DFT results

According to r2SCAN+rVV10, RbCuBeTe₂ in Cmme, #67 has a mean atomic volume of 25.9 A^3/atom.